Computed values

| crystal | space group | system | functional | remark | result |
|---|---|---|---|---|---|
| indium aluminum phosphide In3Al5P8 | Cm, monoclinic | neutral Al_P (site 7 of 8), 32-atom cell | DFT-PBEsol | doubtful | net spin moment of the cell 0.219 μB; largest spin moment on one atom 0.026 μB |
| gallium aluminum nitride Ga5AlN6 | Cm, monoclinic | neutral V_N (site 2 of 6), 36-atom cell | DFT-PBE | doubtful: the moment doesn't fit the electron count, so bands are partly filled on this k-mesh | net spin moment of the cell 0.553 μB; largest spin moment on one atom 0.069 μB |
| ZrTiO4 | I-4m2 | In substituting for Ti, 1 in 5 | DFT-PBEsol | - | net spin moment of the cell 1 μB; largest spin moment on one atom 0.183 μB |
| B1 lithium chloride | - | neutral H_i, 32-atom cell | DFT-PBEsol | - | net spin moment of the cell 1 μB; largest spin moment on one atom 0.208 μB |
| indium gallium nitride InGaN2 | Cm, monoclinic | neutral N_i, 36-atom cell | DFT-PBEsol | - | net spin moment of the cell 1.074 μB; largest spin moment on one atom 0.286 μB |
| tungsten vanadium oxide WV3O8 | Pmm2, orthorhombic | N_O (site 5 of 6), 6.25% N | HSEsol | - | net spin moment of the cell 9 μB; largest spin moment on one atom 1.453 μB |
| Sr2H3I | P-3m1, trigonal | Te_I, 1 in 4 | DFT (r2SCAN) | doubtful: the moment doesn't fit the electron count, so bands are partly filled on this k-mesh | net spin moment of the cell 0.555 μB; largest spin moment on one atom 0.028 μB |
| Zn2SiO4 | I-42d | B substituting for Si, 1 in 4 | DFT (LDA) | - | net spin moment of the cell 1 μB; largest spin moment on one atom 0.173 μB |
| tungsten molybdenum oxide WMoO6 | P4/n, tetragonal | neutral V_Mo, 32-atom cell | DFT-PBE | - | net spin moment of the cell 5.965 μB; largest spin moment on one atom 0.931 μB |
| indium aluminum arsenide In4AlAs5 | Cm, monoclinic | neutral V_In (site 2 of 4), 30-atom cell | DFT (r2SCAN) | doubtful: the moment doesn't fit the electron count, so bands are partly filled on this k-mesh | net spin moment of the cell 0.671 μB; largest spin moment on one atom 0.113 μB |
| PaCl5 (protactinium pentachloride) | C2/c, monoclinic | neutral V_Cl (site 1 of 3), 36-atom cell | r2SCAN+D3(BJ)-ATM | - | net spin moment of the cell 1 μB; largest spin moment on one atom 0.249 μB |
| ilmenite-type ZnGeO3 | R-3 | Ga substituting for Ge, 25% Ga | PBE+D3(BJ) | - | net spin moment of the cell 1 μB; largest spin moment on one atom 0.146 μB |
| Zn2Cd2S3Te | Pmm2, orthorhombic | neutral V_Zn (next to 2 S and 2 Te), 32-atom cell | PBE+D3(BJ) | doubtful: the moment doesn't fit the electron count, so bands are partly filled on this k-mesh | net spin moment of the cell 0.666 μB; largest spin moment on one atom 0.178 μB |
| Sn2SSe3 | P2/m, monoclinic | P_S, 1 in 4 | PBE+D3(BJ) | doubtful | net spin moment of the cell 0.098 μB; largest spin moment on one atom 0.030 μB |
| hafnium zirconium oxide Hf3ZrO8 | Pmm2, orthorhombic | N_O (site 2 of 6), 6.25% N | DFT-PBEsol | - | net spin moment of the cell 1 μB |
| alpha-tungsten trioxide | P4/nmm, tetragonal | neutral V_W, 32-atom cell | WC | doubtful: the moment doesn't fit the electron count, so bands are partly filled on this k-mesh | net spin moment of the cell 5.793 μB; largest spin moment on one atom 2.036 μB |